Task: estimate the DFT-PBEsol result for a (11-20) slab of rhombohedral vanadium aluminum carbide [R3m] (5.8 Å thick).
Answer: electronic density of states near the Fermi level (within about 0.2 eV) 0.589 states/eV per atom

Task: estimate the DFT-r2SCAN result for a (110) slab of monoclinic La₃IrPt [C2/m] (8.2 Å thick).
Answer: electronic density of states near the Fermi level (within about 0.2 eV) 0.891 states/eV per atom

Q: What does TASK give for a (0001) slab of rhombohedral Pt₃Au₂ [R-3m] (11.6 Å thick) (remark: doubtful: the average over energy may be far from the value at the Fermi level itself, and can even change the other way)?
A: The electronic density of states near the Fermi level (within about 0.2 eV) is 0.731 states/eV per atom.

Q: What does DFT-HSE06 give for the (10-10) surface of Ti2Ru3Ga [P-3m1] (11.1 Å film)?
A: The electronic density of states near the Fermi level (within about 0.2 eV) is 0.298 states/eV per atom.

Q: What does DFT-r2SCAN give for a (100) slab of tetragonal Y₅AuSe₄ [I4/m] (13.6 Å thick)?
A: The electronic density of states near the Fermi level (within about 0.2 eV) is 0.501 states/eV per atom.

Q: What does DFT-r2SCAN give for a (100) slab of tetragonal LaCuCoP₂ [I-4m2] (7.9 Å thick)?
A: The electronic density of states near the Fermi level (within about 0.2 eV) is 0.597 states/eV per atom.

Q: What does DFT (LDA) give for a (100) slab of monoclinic Zr₆MoAg [C2/m] (9.3 Å thick)?
A: The electronic density of states near the Fermi level (within about 0.2 eV) is 1.083 states/eV per atom.

Task: estimate the DFT (LDA) result for cubic MnNiSn [F-43m].
Answer: electronic density of states near the Fermi level (within about 0.2 eV) 0.677 states/eV per atom, Fermi-surface average of vF 4.613 10⁵ m/s, spin polarization around the Fermi energy -11.77 % and largest local magnetic moment (spin contribution) 3.751 Bohr magnetons

Task: estimate the DFT-HSE06 result for a (110) slab of tetragonal AgCu₂ [I4/mmm] (9.6 Å thick).
Answer: electronic density of states near the Fermi level (within about 0.2 eV) 0.185 states/eV per atom

Task: estimate the DFT-r2SCAN result for the (110) surface of Ir4CoAl5 [P4/mmm] (6.3 Å film).
Answer: electronic density of states near the Fermi level (within about 0.2 eV) 0.464 states/eV per atom and spin polarization around the Fermi energy -14.78 %

Task: estimate the DFT-r2SCAN result for a (0001) slab of rhombohedral Mg₄Cu₂Zn [R-3m] (14.1 Å thick).
Answer: electronic density of states near the Fermi level (within about 0.2 eV) 0.351 states/eV per atom

Task: estimate the DFT-HSE06 result for a (100) slab of monoclinic Ta₃W₂Mo [P2/m] (11.2 Å thick).
Answer: electronic density of states near the Fermi level (within about 0.2 eV) 0.727 states/eV per atom